DFT results

polar orthorhombic (Pca21) Hf0.5Zr0.5O2 with Y on 6.25% of the cation sites and Ta on 6.25% of the cation sites, (001) film at -2% biaxial strain, one quasi-random Hf14Zr14Y2Ta2O64 cell, uniform polarization reversal through the tetragonal structure by DFT-LDA (remark: not checked against measurements) → ΔE_sw (switching barrier) 45.3 meV per formula unit, ΔE between final and initial polarization states, E_final − E_initial, with dopants kept on their original sites -4.6 meV per formula unit, switched charge density along c divided by two (P_s) 60.8 μC cm⁻²
wz-AlN:Mg,Mo with 37.5% Mg and 12.5% Mo as percentages of all cation sites, stress-free, one quasi-random Al24Mg18Mo6N48 cell, uniform polarization reversal through the layered hexagonal structure by r2SCAN+rVV10 (remark: not checked against measurements; an electronic state is unsure; a structure has almost no gap, so the k-mesh may be too coarse; a structure wasn't relaxed in its final electronic state; sensitive to the k-mesh or electronic state) → ΔE_sw (switching barrier) 35.4 meV per formula unit, ΔE between final and initial polarization states, E_final − E_initial, with dopants kept on their original sites 22.6 meV per formula unit
polar orthorhombic ZrO2 (space group 29) with a cation-site Ce fraction of 12.5%, (111) film at 0% biaxial strain, one quasi-random Zr28Ce4O64 cell, uniform polarization reversal with oxygen crossing the cation planes, through Pbcm by r2SCAN+rVV10 (remark: not checked against measurements) → ΔE_sw (switching barrier) 132.9 meV per formula unit, ΔE between final and initial polarization states, E_final − E_initial, with dopants kept on their original sites -0.2 meV per formula unit, switched charge density along c divided by two (P_s) 70.8 μC cm⁻², spontaneous polarization P_s perpendicular to the film plane 41.2 μC cm⁻²
La–Sc co-doped polar o-phase ZrO2 (Pca2_1) with La on 3.12% and Sc on 3.12% of cation sites, compensated by vacancies on 1.56% of O sites, stress-free, one quasi-random Zr30LaScO63 cell, uniform polarization reversal with oxygen crossing the cation planes, through Pbcm by DFT (PBEsol) (remark: not checked against measurements) → ΔE_sw (switching barrier) 128.5 meV per formula unit, ΔE between final and initial polarization states, E_final − E_initial, with dopants kept on their original sites -1.9 meV per formula unit, switched charge density along c divided by two (P_s) 65.4 μC cm⁻²
wz-Al0.75Sc0.25N with Zr and compensating vacancies on 6.25% and 2.08% of the cation lattice sites, respectively, (0001) film at -3% biaxial strain, one quasi-random Al32Sc12Zr3N48 cell, uniform polarization reversal through the layered hexagonal structure by DFT (PBEsol) (remark: not checked against measurements) → ΔE_sw (switching barrier) 344.4 meV per formula unit, ΔE between final and initial polarization states, E_final − E_initial, with dopants kept on their original sites 8.0 meV per formula unit, switched charge density along c divided by two (P_s) 120.0 μC cm⁻²
wurtzite AlN with Y on 33.3% of the cation sites, (0001) film at +1% biaxial strain, one quasi-random Al32Y16N48 cell, uniform polarization reversal through the layered hexagonal structure by HSE06 on r2SCAN+rVV10 geometries (remark: not checked against measurements) → ΔE_sw (switching barrier) 274.5 meV per formula unit
polar orthorhombic (Pca21) Hf0.75Zr0.25O2 with Mg on 3.12% of the cation sites and compensating vacancies on 1.56% of the O sites, stress-free, one quasi-random Hf23Zr8MgO63 cell, lowest unconstrained path found for polarization reversal in 32 formula units by DFT-LDA (remark: not checked against measurements) → ΔE_sw (switching barrier) 51.8 meV per formula unit
polar orthorhombic (Pca21) Hf0.5Zr0.5O2 with Sr on 3.12% of the cation sites, compensating vacancies on 1.56% of the O sites and uncompensated vacancies on 1.56% of the O sites, stress-free, one quasi-random Zr16Hf15SrO62 cell, uniform polarization reversal through the tetragonal structure by HSE06 on r2SCAN+rVV10 geometries (remark: not checked against measurements) → ΔE_sw (switching barrier) 51.1 meV per formula unit
wurtzite Zn0.67Mg0.33O with 4.17% of the anions replaced by Se, stress-free, one quasi-random Zn32Mg16O46Se2 cell, uniform polarization reversal through the layered hexagonal structure by HSE06 on r2SCAN+rVV10 geometries (remark: not checked against measurements) → ΔE_sw (switching barrier) 98.6 meV per formula unit
polar orthorhombic (Pca21) HfO2 with Ca on 6.25% of the cation sites and compensating vacancies on 3.12% of the O sites, (111) film at 0% biaxial strain, one quasi-random Hf30Ca2O62 cell, lowest unconstrained path found for polarization reversal in 32 formula units by r2SCAN meta-GGA (remark: not checked against measurements) → ΔE_sw (switching barrier) 32.9 meV per formula unit
polar orthorhombic (Pca21) Hf0.5Zr0.5O2 with Sr on 3.12% of the cation sites and compensating vacancies on 1.56% of the O sites, (111) film at 0% biaxial strain, one quasi-random Zr16Hf15SrO63 cell, uniform polarization reversal through the tetragonal structure by r2SCAN+rVV10 (remark: not checked against measurements) → ΔE_sw (switching barrier) 57.8 meV per formula unit, ΔE between final and initial polarization states, E_final − E_initial, with dopants kept on their original sites 30.5 meV per formula unit, switched charge density along c divided by two (P_s) 48.7 μC cm⁻², spontaneous polarization P_s perpendicular to the film plane 28.4 μC cm⁻²
polar orthorhombic (Pca21) HfO2 with Sc on 12.5% of the cation sites and compensating vacancies on 3.12% of the O sites, (111) film at +2% biaxial strain, one quasi-random Hf28Sc4O62 cell, uniform polarization reversal through the tetragonal structure by r2SCAN meta-GGA (remark: not checked against measurements; the tetragonal structure is distorted) → ΔE_sw (switching barrier) 39.8 meV per formula unit, ΔE between final and initial polarization states, E_final − E_initial, with dopants kept on their original sites 14.0 meV per formula unit, switched charge density along c divided by two (P_s) 40.1 μC cm⁻²
wurtzite GaN with Zn on 8.33% of the cation sites and Zr on 8.33% of the cation sites, (0001) film at +2% biaxial strain, one quasi-random Ga40Zn4Zr4N48 cell, lowest unconstrained path found for polarization reversal in 48 formula units by r2SCAN+rVV10 (remark: not checked against measurements) → ΔE_sw (switching barrier) 94.3 meV per formula unit
wz-AlN:Zn,Ti with 16.7% Zn and 16.7% Ti as percentages of all cation sites, (0001) film at +2% biaxial strain, one quasi-random Al32Zn8Ti8N48 cell, lowest unconstrained path found for polarization reversal in 48 formula units by DFT-LDA (remark: not checked against measurements) → ΔE_sw (switching barrier) 70.3 meV per formula unit
ZrO2, polar orthorhombic phase (Pca21), (101) film at -3% biaxial strain, uniform polarization reversal with the polar and spacer layers swapping roles by r2SCAN meta-GGA (remark: not checked against measurements) → ΔE_sw (switching barrier) 19.0 meV per formula unit, switched charge density along c divided by two (P_s) 58.5 μC cm⁻²
wz-AlN:Zn,Hf with 16.7% Zn and 16.7% Hf as percentages of all cation sites, (0001) film at -3% biaxial strain, one quasi-random Al32Zn8Hf8N48 cell, lowest unconstrained path found for polarization reversal in 48 formula units by HSE06 on r2SCAN+rVV10 geometries (remark: not checked against measurements) → ΔE_sw (switching barrier) 61.5 meV per formula unit